crystal & space group & theory & result & measured \\
\hline
barium silver titanium sulfide BaAg2TiS4 & I222 & r²SCAN & mean electronic permittivity 7.19 & - \\
barium copper oxide BaCu2O2 & I41/amd & r²SCAN & mean electronic permittivity 5.50; mean static permittivity 14.9; mean polar phonon 25 meV; mean phonon 30 meV & - \\
2H-molybdenum diselenide & - & r²SCAN & mean electronic permittivity 12.90; mean static permittivity 13.2; mean polar phonon 37 meV; mean phonon 25 meV & electronic permittivity = 17.1 (2H, in the basal plane, infrared reflectivity), static permittivity = 17.8 (2H, in the basal plane, infrared reflectivity) \\
Ba8Sb4H2O & I4/mmm & r2SCAN+rVV10 and r2SCAN & mean electronic permittivity 8.05 & - \\